First-principles data

* Sc2CuSe (Cmcm): DFT (r2SCAN) reflectance (450 nm) 31 %, reflectance (550 nm) 34 %, reflectance (633 nm) 45 %, reflectance (650 nm) 47 %
* ScRh4B4 (P42/nmc): DFT (r2SCAN) electrons per atom (filled shells, Sc 3d) 1.6, band centre from the Fermi level (filled shells, Sc 3d) -2.71 eV, electrons per atom (filled shells, Rh 4d) 8.1, band centre from the Fermi level (filled shells, Rh 4d) -3.70 eV, electrons per atom (filled shells, B 2p) 2.5, band centre from the Fermi level (filled shells, B 2p) -4.93 eV
* Ba2ReO5(OH) (Cm): DFT (r2SCAN) quadrupole coupling size (Re) 2046 MHz, highest NQR line (Re) 612 MHz, field gradient Vzz (H) 4.07 ×10²¹ V/m², field gradient's asymmetry (H) 0.01, quadrupole coupling size (H) 0.281 MHz, highest NQR line (H) 0.212 MHz
* W2NiRh (Pmm2): DFT (r2SCAN) theoretical band gap with spin-orbit coupling 0.00 eV